orthorhombic InAl3N2As2 (space group Cmm2, #35) by PBEsol => atomic volume 16.8 Å3/atom